Computed values

* Co<sub>2</sub>AgCu<sub>2</sub> (space group R-3m, No. 166): GGA-PBEsol net moment 0.64 μB/atom
* Ba<sub>2</sub>CoSe<sub>2</sub>O<sub>6</sub>Cl<sub>2</sub> (space group Pnnm, No. 58), -0.5% uniaxial strain parallel to [010]: GGA-PBEsol net moment 0.23 μB/atom
* Co2RuO4 (space group Imma), -2% uniaxial strain along [010]: GGA-PBE net moment 0.38 μB/atom
* Fe<sub>7</sub>PbO<sub>12</sub> (space group C2/m, No. 12): PBE+U net moment 0.29 μB/atom